{"compound": "BaAg2SnS4", "space_group": "I222", "system": "-3.6% uniaxial strain along [010]", "method": "MACE-MPA-0 (machine-learned potential)", "frequency of the lowest Γ-point optical mode (negative values denote imaginary frequencies) [cm^-1]": 42.53}
{"compound": "InNZr3", "space_group": "Pm-3m", "method": "DFT-PBEsol", "frequency of the lowest Γ-point optical mode (negative values denote imaginary frequencies) [cm^-1]": 137.8}
{"compound": "CuNa4O2RbSe", "space_group": "P4/mmm", "system": "on the lattice of KNa4CuO2Se", "method": "DFT-PBEsol", "frequency of the lowest Γ-point optical mode (negative values denote imaginary frequencies) [cm^-1]": 61.48, "mean clamped-ion dielectric constant": 3.737, "direction-averaged n(0)": 1.933}
{"compound": "Pd8Te", "space_group": "I4/mmm", "system": "+2% uniaxial strain along [001]", "method": "DFT-r2SCAN", "frequency of the lowest Γ-point optical mode (negative values denote imaginary frequencies) [cm^-1]": 55.18}
{"compound": "β-cobalt(II) pyrophosphate", "method": "DFT-r2SCAN", "frequency of the lowest Γ-point optical mode (negative values denote imaginary frequencies) [cm^-1]": 86.06}
{"compound": "AlCu2InS4", "space_group": "I-42m", "method": "HISS", "frequency of the lowest Γ-point optical mode (negative values denote imaginary frequencies) [cm^-1]": 80.58}
{"compound": "AgAt2H4Li5", "space_group": "C222", "method": "DFT-PBEsol", "frequency of the lowest Γ-point optical mode (negative values denote imaginary frequencies) [cm^-1]": -87.54, "mean clamped-ion dielectric constant": 6.148, "direction-averaged n(0)": 2.479}
{"compound": "L12 Ir3Zr", "method": "DFT-r2SCAN", "frequency of the lowest Γ-point optical mode (negative values denote imaginary frequencies) [cm^-1]": 138.6}
{"compound": "Al3In3P5Sb", "space_group": "Cm", "method": "PET-OMat-S (machine-learned potential)", "frequency of the lowest Γ-point optical mode (negative values denote imaginary frequencies) [cm^-1]": 47.24}
{"compound": "Ag2ZnSiO4", "space_group": "Pc", "system": "+1% uniaxial strain along [001], other dimensions held", "method": "DFT-r2SCAN", "frequency of the lowest Γ-point optical mode (negative values denote imaginary frequencies) [cm^-1]": 41.34}
{"compound": "molybdenum sesquioxide", "space_group": "R-3c", "method": "DFT-PBEsol", "frequency of the lowest Γ-point optical mode (negative values denote imaginary frequencies) [cm^-1]": 242.6}
{"compound": "GePbS3SeSn2", "space_group": "Pm", "method": "DFT-PBEsol", "frequency of the lowest Γ-point optical mode (negative values denote imaginary frequencies) [cm^-1]": 42.78}